Compound; Symmetry; Case; Theory; Remark; Result; experiment
tetragonal MnLi2Cl4; I-42m, No. 121; (001) in-plane biaxial strain of +2.4%, no out-of-plane cell relaxation; PBEsol; -; net magnetization 0.7 μ_B/atom; -
MgCo2In; P4/mmm; -; MACE-MPA-0 (machine-learned potential); -; "elastic constant C44 85.49 GPa; Hill-averaged Poisson ratio 0.292; longitudinal wave velocity of the polycrystalline aggregate 4.841 km/s; polycrystalline transverse sound velocity 2.623 km/s; Debye temperature ΘD from the average sound velocity 356.0 K"; -
trigonal Bi2ScBa3O9; P-3m1, No. 164; -; TM; -; DOS near EF (about ±0.4 eV) 0.103 states/eV per atom; -
monoclinic ordered ZnAl1.5Ga0.5Te4; C2, No. 5; -; PET-OMAD-S (machine-learned potential); -; incompressibility 33 GPa; -
monoclinic Y2C3N6; C2/m, No. 12; [010] axis strained uniaxially by +2%; SevenNet-l3i5 (machine-learned potential); -; "total energy per atom referenced to zero strain 1.409 meV/atom; σ (uniaxial, tension positive) 1.708 GPa"; -
tetragonal Ge; P4_32_12, No. 96; (100) plane strained biaxially by +3%; r2SCAN; -; calculated lowest direct bandgap 0.463 eV; -
rhombohedral ordered Mg0.4Cd0.4Zn0.2S; R3m, No. 160; with the lattice vectors of Mg2Cd2ZnSe5; HSE06; -; calculated Eg 1.8 eV; -
cubic AlZr3C; Pm-3m, No. 221; (001) plane strained biaxially by +1%; LAK; -; DOS near EF (about ±0.2 eV) 0.423 states/eV per atom; -
tetragonal Sn4AlCu3Ca2; P-4m2, No. 115; -; r2SCAN; -; DOS near EF (about ±0.2 eV) 0.232 states/eV per atom; -
rhombohedral FeLaO3; -; -; PBEsol; -; net magnetization 0.6 μ_B/atom; FeLaO3 (orthorhombic perovskite, Pnma): saturation moment per atom = 0.0088 μB (single crystal, in a saturating field, weak ferromagnetic moment of canted antiferromagnet)
Ta4Mn; I4/m; -; optB86b-vdW; -; DOS near EF (about ±0.2 eV) 0.848 states/eV per atom; -
monoclinic Hg6PbZnTe8; Pm, No. 6; -; HSE06; doubtful: it includes the strain energy of another functional's geometry; E_form -0.3 eV per atom; -
trigonal Pd2PTe3; P-3m1, No. 164; -; TM; -; volume per atom 22 Å³ per atom; -
cubic In2Sr6O; Fm-3m, No. 225; [111] axis strained uniaxially by +0.5%; LDA; -; DOS near EF (about ±0.2 eV) 1.238 states/eV per atom; -
RbKCdO2; I4mm; -; HSE06; -; volume per atom 24 Å³ per atom; -
B20 RuGe; P213; +0.75% uniaxial strain along [001]; LDA; -; volume per atom 14 Å³ per atom; -